DFT results

PdAs2O6 in Pmna; r2SCAN meta-GGA; mean atomic volume: 15 Å³ per atom
Ag6 At1 Cl5 in C2/m; r2SCAN shifted to the HSE06 gap+SOC; refractive index n (λ → ∞): 2.23; clamped-ion dielectric permittivity ε(∞): 4.95; refractive index at 589 nm: 2.35; static electronic birefringence: 0.006; birefringence (λ = 589 nm): 0.041; energy at which direct absorption first reaches 1 per micrometre: 2.27 eV
Ba1 S8 V6 in R$\bar{3}$; r2SCAN meta-GGA; N(E$_{F}$): 0.55 per eV per atom
Co1 Fe1 Ga2 in P4/mmm; r2SCAN meta-GGA; average partial charge on iron by Bader partitioning: -0.02 e; average partial charge on cobalt by Bader partitioning: -0.32 e; average partial charge on gallium by Bader partitioning: 0.17 e
CdBr2 in P63mc; r2SCAN+rVV10; bulk/shear modulus ratio: 2.06; longitudinal sound velocity: 2.59 km/s; transverse sound velocity: 1.41 km/s; mean sound speed: 1.57 km/s; characteristic Debye temperature Θ: 153 K; minimum lattice thermal conductivity κ$_{min}$: 0.32 W/m-K
La2Ni4GaAs3 in P-4m2; r2SCAN meta-GGA; real part of the dielectric constant at a wavelength of 633 nm: 5.0; optical dielectric constant (imaginary part, 633 nm): 14
Al1 Ga5 Ru6 in Cmmm; r2SCAN meta-GGA; ε$_{2}$ at 0.5 eV excluding the intraband (Drude) term: 33; ε$_{2}$ at 0.75 eV excluding the intraband (Drude) term: 10; ε$_{2}$ at 1 eV excluding the intraband (Drude) term: 5.1; ε$_{2}$ at 1.25 eV excluding the intraband (Drude) term: 2.8; ε$_{2}$ at 1.5 eV excluding the intraband (Drude) term: 1.8; ε$_{2}$ at 2 eV excluding the intraband (Drude) term: 3.4
Mg1 Rh3 Y2 in P$\bar{3}$m1; r2SCAN meta-GGA; unscreened plasma frequency: 4.36 eV; root-mean-square Fermi velocity: 6.76 ×10⁵ m/s; ρ·λ: 18.0 ×10⁻¹⁶ Ω m²; minimum plasma frequency: 4.10 eV; max. plasma freq.: 4.48 eV; electrical resistivity times electron mean free path (ρ·λ) for transport along the best axis: 17.1 ×10⁻¹⁶ Ω m²
Hf1 Sb2 Zr2 in P4/mbm; r2SCAN meta-GGA; magnitude of the Zr quadrupole coupling constant: 15.3 MHz; maximum zirconium nuclear quadrupole resonance (NQR) frequency: 4.14 MHz; electric field gradient (EFG) V$_{zz}$ at antimony nuclei: 6.27 ×10²¹ V/m²; electric field gradient asymmetry η at the antimony nucleus: 0.31; magnitude of the Sb quadrupole coupling constant: 82.4 MHz; maximum antimony nuclear quadrupole resonance (NQR) frequency: 24.3 MHz
Al16 Os7 Zr6 in Fm$\bar{3}$m; r2SCAN meta-GGA; electronic density of states N(E$_{F}$) with SO coupling: 0.51 per eV per atom; cohesive energy per atom with spin-orbit coupling (SOC): 5.66 eV/atom
Au4 Ca2 Mg1 Si3 in P$\bar{4}$m2; r2SCAN meta-GGA; unscreened plasma frequency: 5.18 eV; root-mean-square Fermi velocity: 7.17 ×10⁵ m/s; ρ·λ: 14.1 ×10⁻¹⁶ Ω m²; minimum plasma frequency: 5.03 eV; max. plasma freq.: 5.46 eV; electrical resistivity times electron mean free path (ρ·λ) for transport along the best axis: 14.0 ×10⁻¹⁶ Ω m²
Eu1 H6 Mg2 in P4/mmm; r2SCAN meta-GGA; Eu 5d electron count per atom (filled states): 1.8; E$_{F}$-referenced center of mass of the occupied Eu 5d partial DOS: -5.19 eV; Eu 4f electron count per atom (filled states): 6.9; E$_{F}$-referenced center of mass of the occupied Eu 4f partial DOS: -0.36 eV; H 1s electron count per atom (filled states): 1.4; E$_{F}$-referenced center of mass of the occupied H 1s partial DOS: -5.07 eV